Relaxed structures from a DFT study of Re on Mo's site next to a vacancy of S in MoS2 (P63/mmc); 2H polytype, at the measured lattice

They can include metastable forms, forms that only their symmetry keeps from distorting, and reference structures, such as a clean host or a free molecule. Many lattices were held, and may come from another functional. Learned potentials proposed many of the starting structures, and made any amorphous part.

A supercell with the defect (39 Mo, 1 Re and 79 S atoms, charge +1), relaxed in r2SCAN:
119
Lattice="12.676 0 0 1.5845 -2.7444 -12.324 1.5845 13.7222 0" pbc="T T T"
S 3.135 -1.813 -10.813
S 6.331 -1.816 -10.791
S 9.51 -1.816 -10.791
S 12.706 -1.813 -10.814
S 4.738 0.948 -10.808
S 7.921 0.936 -10.778
S 11.104 0.95 -10.808
S 14.258 0.911 -10.828
S 3.177 3.628 -10.797
S 12.664 3.628 -10.797
S 6.336 3.665 -10.771
S 9.504 3.667 -10.77
S 4.75 6.396 -10.773
S 7.916 6.41 -10.769
S 11.093 6.4 -10.774
S 14.26 6.394 -10.781
S 3.167 9.147 -10.782
S 6.325 9.157 -10.779
S 9.506 9.152 -10.782
S 12.685 9.155 -10.783
Re 1.581 -0.859 -9.302
Mo 4.717 -0.89 -9.258
Mo 11.124 -0.89 -9.258
Mo 3.127 1.79 -9.267
Mo 12.715 1.79 -9.265
Mo 7.921 -0.897 -9.234
Mo 6.324 1.837 -9.219
Mo 9.518 1.838 -9.219
Mo 14.259 4.537 -9.244
Mo 4.744 4.56 -9.218
Mo 7.919 4.579 -9.212
Mo 11.097 4.562 -9.219
Mo 3.165 7.316 -9.224
Mo 6.327 7.328 -9.218
Mo 9.508 7.324 -9.221
Mo 12.681 7.322 -9.225
Mo 4.736 10.09 -9.232
Mo 7.914 10.076 -9.233
Mo 11.098 10.076 -9.234
Mo 14.273 10.089 -9.235
S 4.688 0.909 -7.689
S 7.921 0.919 -7.671
S 11.153 0.91 -7.689
S 3.129 3.587 -7.693
S 12.712 3.59 -7.694
S 6.33 3.66 -7.659
S 9.511 3.662 -7.66
S 4.742 6.399 -7.666
S 7.918 6.418 -7.664
S 11.1 6.403 -7.669
S 14.259 6.379 -7.681
S 3.164 9.16 -7.674
S 6.323 9.177 -7.674
S 9.507 9.167 -7.678
S 12.687 9.17 -7.678
S 7.898 11.917 -7.694
S 11.113 11.917 -7.695
S 4.691 11.992 -7.712
S 14.318 11.991 -7.713
S 1.587 -0.913 -4.634
S 4.753 -0.918 -4.635
S 7.923 -0.919 -4.637
S 11.095 -0.918 -4.636
S 3.167 1.824 -4.634
S 6.337 1.825 -4.638
S 9.51 1.825 -4.638
S 12.682 1.823 -4.636
S 1.587 4.569 -4.639
S 4.753 4.57 -4.638
S 7.923 4.572 -4.638
S 11.095 4.571 -4.639
S 3.171 7.317 -4.637
S 6.339 7.318 -4.636
S 9.509 7.318 -4.637
S 12.678 7.318 -4.638
S 4.755 10.063 -4.636
S 7.924 10.061 -4.635
S 11.093 10.061 -4.637
S 14.263 10.064 -4.637
Mo 1.586 0.912 -3.076
Mo 4.754 0.912 -3.081
Mo 7.923 0.912 -3.085
Mo 11.094 0.912 -3.083
Mo 3.17 3.656 -3.082
Mo 6.339 3.657 -3.084
Mo 9.509 3.657 -3.085
Mo 12.678 3.656 -3.084
Mo 1.586 6.401 -3.085
Mo 4.755 6.402 -3.083
Mo 7.924 6.402 -3.083
Mo 11.094 6.402 -3.084
Mo 3.17 9.147 -3.082
Mo 6.339 9.147 -3.081
Mo 9.509 9.147 -3.081
Mo 12.678 9.147 -3.083
Mo 4.754 11.891 -3.079
Mo 7.924 11.89 -3.081
Mo 11.093 11.891 -3.082
Mo 14.263 11.891 -3.08
S 3.173 1.828 -1.524
S 6.341 1.828 -1.528
S 9.507 1.828 -1.53
S 12.676 1.829 -1.527
S 1.586 4.573 -1.53
S 4.756 4.572 -1.529
S 7.924 4.572 -1.53
S 11.093 4.572 -1.531
S 3.17 7.316 -1.529
S 6.339 7.316 -1.527
S 9.509 7.316 -1.528
S 12.678 7.317 -1.529
S 1.586 10.061 -1.527
S 4.754 10.06 -1.526
S 7.924 10.061 -1.526
S 11.093 10.061 -1.527
S 3.171 12.804 -1.523
S 6.34 12.805 -1.525
S 9.509 12.806 -1.527
S 12.677 12.805 -1.527
